DFT results

- La2BiAs [P4/mmm]: PBEsol (remark: without LO-TO splitting) highest-frequency Γ mode without LO–TO splitting 155 cm⁻¹
- BaAl2SnO6 [R-3]: MACE-MPA-0+D3(BJ) (machine-learned potential) (remark: without LO-TO splitting) highest-frequency Γ mode without LO–TO splitting 602 cm⁻¹
- SnZnSe₂ [P3m1, no. 156]: BEEF-vdW (remark: without LO-TO splitting) highest-frequency Γ mode without LO–TO splitting 235 cm⁻¹
- MnCo₂Zn₃ [Cmmm, no. 65]: MACE-MPA-0 (machine-learned potential) (remark: without LO-TO splitting) highest-frequency Γ mode without LO–TO splitting 260 cm⁻¹
- Pt₅PbP [P4/mmm, no. 123]: MACE-MPA-0 (machine-learned potential) (remark: without LO-TO splitting) highest-frequency Γ mode without LO–TO splitting 324 cm⁻¹
- ZnPbH₆ [R3̄m, no. 166]: PET-OMat-S (machine-learned potential) (remark: without LO-TO splitting) highest-frequency Γ mode without LO–TO splitting 1280 cm⁻¹
- Hf3Rh [Pm-3n]: PBEsol (remark: without LO-TO splitting) highest-frequency Γ mode without LO–TO splitting 212 cm⁻¹
- Pt₃Nb₂S₈ [P3̄m1, no. 164]: PET-MAD-S 1.6+D3(BJ) (machine-learned potential) (remark: without LO-TO splitting) highest-frequency Γ mode without LO–TO splitting 487 cm⁻¹
- Sn7Pb2Si5 [R3m]: PET-OMAD-S (machine-learned potential) (remark: without LO-TO splitting) highest-frequency Γ mode without LO–TO splitting 427 cm⁻¹
- L10 NiFe [P4/mmm], +2.25% uniaxial strain along [110], other dimensions held: PBEsol (remark: without LO-TO splitting) highest-frequency Γ mode without LO–TO splitting 291 cm⁻¹
- LaB2C [R-3m]: r2SCAN (remark: without LO-TO splitting) highest-frequency Γ mode without LO–TO splitting 1344 cm⁻¹
- Gd₃Cd₇ [Cmmm, no. 65]: MACE-MPA-0 (machine-learned potential) (remark: without LO-TO splitting) highest-frequency Γ mode without LO–TO splitting 128 cm⁻¹
- Hf3MoC4 [I4/mmm]: PBEsol (remark: without LO-TO splitting) highest-frequency Γ mode without LO–TO splitting 655 cm⁻¹
- Pd7Al [Fm-3m]: PBEsol (remark: without LO-TO splitting) highest-frequency Γ mode without LO–TO splitting 252 cm⁻¹
- CoTi₂Te₄ [C2/m, no. 12]: PET-OMat-S (machine-learned potential) (remark: without LO-TO splitting) highest-frequency Γ mode without LO–TO splitting 250 cm⁻¹
- SnGe₃Si₆ [I4̄m2, no. 119]: PET-OMAD-S (machine-learned potential) (remark: without LO-TO splitting) highest-frequency Γ mode without LO–TO splitting 461 cm⁻¹
- RuCu₂ [Cmcm, no. 63]: PBEsol (remark: without LO-TO splitting) highest-frequency Γ mode without LO–TO splitting 257 cm⁻¹
- Nb₄TiC₄ [I4/m, no. 87]: MACE-MPA-0 (machine-learned potential) (remark: without LO-TO splitting) highest-frequency Γ mode without LO–TO splitting 708 cm⁻¹
- Pr2S2Te [I4/mmm]: MACE-MPA-0 (machine-learned potential) (remark: without LO-TO splitting) highest-frequency Γ mode without LO–TO splitting 285 cm⁻¹
- Nb₂CrMn [Fm3̄m, no. 225]: SevenNet-l3i5 (machine-learned potential) (remark: without LO-TO splitting) highest-frequency Γ mode without LO–TO splitting 222 cm⁻¹
- perfluoromethane (CF₄) [C2/c, no. 15], at 8 GPa: rVV10 (remark: without LO-TO splitting) highest-frequency Γ mode without LO–TO splitting 1242 cm⁻¹
- MgCl2, sheet: LDA (remark: without LO-TO splitting) highest-frequency Γ mode without LO–TO splitting 407 cm⁻¹
- In₂AsAl₂P₅ [I4̄m2, no. 119]: MACE-MPA-0 (machine-learned potential) (remark: doubtful: it relaxed to a cell whose proportions differ from the given one's by over 8%; without LO-TO splitting) highest-frequency Γ mode without LO–TO splitting 398 cm⁻¹
- Ca₃BeN₂O [P4/mmm, no. 123]: PBEsol (remark: without LO-TO splitting) highest-frequency Γ mode without LO–TO splitting 1227 cm⁻¹
- C₆H₆BrN [P2₁/m, no. 11], at 3 GPa: rVV10 (remark: without LO-TO splitting) highest-frequency Γ mode without LO–TO splitting 3151 cm⁻¹
- Sc₄ZrAg [P4/mmm, no. 123]: PBEsol (remark: without LO-TO splitting) highest-frequency Γ mode without LO–TO splitting 189 cm⁻¹
- H₈NC₃Cl [P2₁/c, no. 14], -1.2% uniaxial strain along [010]: r2SCAN (remark: without LO-TO splitting) highest-frequency Γ mode without LO–TO splitting 3131 cm⁻¹
- Pt₂GeSi [Pmc2₁, no. 26]: MACE-MPA-0 (machine-learned potential) (remark: without LO-TO splitting) highest-frequency Γ mode without LO–TO splitting 358 cm⁻¹
- purple plague (gold dialuminide) [Fm3̄m, no. 225]: PBEsol (remark: without LO-TO splitting) highest-frequency Γ mode without LO–TO splitting 265 cm⁻¹
- MgTaBi [P4/nmm, no. 129]: PET-OMat-S (machine-learned potential) (remark: without LO-TO splitting) highest-frequency Γ mode without LO–TO splitting 236 cm⁻¹
- HgInGa₄Te₈ [P4̄2m, no. 111]: PET-MAD-S 1.6 (machine-learned potential) (remark: without LO-TO splitting) highest-frequency Γ mode without LO–TO splitting 223 cm⁻¹
- Hf₄Mn₂Fe₃Co₃ [R3̄m, no. 166]: MACE-MPA-0 (machine-learned potential) (remark: without LO-TO splitting) highest-frequency Γ mode without LO–TO splitting 308 cm⁻¹